Q: What does LDA give for P21/c HfO2 with 6.25% of the cations replaced by Ce (clamped to the polar phase's (001) plane at +2% biaxial strain, in its own lowest orientation, one quasi-random Hf30Ce2O64 cell) (remark: not checked against measurements)?
A: The shortest edge length of the pseudo-cubic unit cell is 5.100 Å, the intermediate-length cell edge in the pseudocubic setting is 5.106 Å and the longest pseudocubic lattice parameter is 5.304 Å.

Q: What does r²SCAN+rVV10 give for the P21/c monoclinic phase of Hf0.5Zr0.5O2 with La dopants on 6.25% of cation sites and Ta co-dopants on 6.25% (clamped to the polar phase's (001) plane at -2% biaxial strain, in its own lowest orientation, one quasi-random Hf14Zr14La2Ta2O64 cell) (remark: not checked against measurements)?
A: The shortest edge length of the pseudo-cubic unit cell is 4.977 Å, the intermediate-length cell edge in the pseudocubic setting is 5.167 Å and the longest pseudocubic lattice parameter is 5.415 Å.